Simulation summary

- OH-terminated m-ZrO₂(-111) (4.5 bridging OH nm⁻²), Zr atom (in C2H6NZr; bonded to N, and to 4 O of the surface) of the adsorbed product of the step O-H* + (O)2Zr(NMe2)2* → (O)3Zr(NMe2)* + HNMe2 (earlier: Zr(NMe2)4 binds at O-H and loses NMe2 as HNMe2, then the grafted group loses NMe2 as HNMe2 to another O-H), coverage 0.75 per nm²: r2SCAN+rVV10 (remark: the product may have lower forms) bond length Zr-N 2.05 Å, shortest bond length Zr-O (to the surface) 1.90 Å, longest bond length Zr-O (to the surface) 2.74 Å, height above the adsorbate-free surface's top heavy atom 0.8 Å